DFT results

Within HSE06, Sn on Hf's site next to Y on Hf's site in monoclinic HfO2 in P21/c (charge 0, spin 1/2, about C1 symmetry, nucleus: O with 3 Hf at 2.04 to 2.13 Å, 2.77 Å from the atom with the most spin) is found to have a principal ¹⁷O hyperfine value (smallest in size) of 0.28 MHz, a principal ¹⁷O hyperfine value (middle in size) of 0.43 MHz, a principal ¹⁷O hyperfine value (largest in size) of -11.9 MHz and a core-polarization part of the isotropic ¹⁷O hyperfine coupling of 3.25 MHz.

Within HSE06, the complex formed by a F-on-O substitution and a Zr-on-Al substitution in alpha-alumina in R-3c (charge -1, spin 1/2, about C1 symmetry, nucleus: O with 3 Al at 1.81 to 1.98 Å and 1 Zr at 2.15 Å, 2.15 Å from the atom with the most spin) is found to have a principal ¹⁷O hyperfine value (smallest in size) of -0.07 MHz, a principal ¹⁷O hyperfine value (middle in size) of 0.59 MHz, a principal ¹⁷O hyperfine value (largest in size) of -17.3 MHz and a core-polarization part of the isotropic ¹⁷O hyperfine coupling of 3.23 MHz.